Computed values

V4AlC2P [P-6m2], (11-20) surface, 4.4 Å film | PBEsol+DMFT | largest local d moment surviving at long times in the paramagnet 0.262 Bohr magnetons | largest instantaneous d-shell moment m_inst 1.819 Bohr magnetons | quasi-particle mass in units of the bare band mass 1.225
orthorhombic Ta2Nb4As3P3 [No. 44], neutral As vacancy (site 1 of 3), 48-atom cell, chemical potentials of the pure elements | DFT (PBEsol) | energy of formation 4.12 eV
trigonal Ti6Ge2Si [No. 157], neutral Si vacancy, 54-atom cell, chemical potentials of the pure elements | PET-MAD-S 1.6 (machine-learned potential) | energy of formation 2.69 eV
In5N2P3 [Cm], neutral In vacancy (site 2 of 5), 30-atom cell | HSE06 hybrid DFT | computed max. energy gap near EF 0.200 eV | computed E_gap (HOMO-LUMO) 0.000 eV